Within r2SCAN+rVV10, LaBr (R-3m, no. 166) is found to have a calculated band gap of 0.00 eV.
Within hybrid DFT (HSE06), Na2B2F4H4 (P1, no. 1) is found to have a calculated band gap of 7.99 eV.
Within hybrid DFT (HSE06), BaNaAs (P-62m, no. 189) is found to have a calculated band gap of 1.36 eV.
Within DFT (r2SCAN), Ba9H4F14 (I4mm, no. 107) is found to have a calculated band gap of 4.06 eV.